Simulation summary

InGaZnO4 in the amorphous state, O atom (bonded to 2 In and 1 Ga; 2.97 Å from the defect) at an O vacancy holding one H (charge +1; as H on metal; the missing O was bonded to 2 Ga and 1 Zn; nearest metals Ga at 1.8 Å, Zn at 2.0 Å, Ga at 2.8 Å, Zn at 3.2 Å and In at 3.3 Å); HSE06 on r2SCAN geometries (remark: such values missed their lab check; a learned potential made the glass); NQCC C_Q for ¹⁷O 4.95 MHz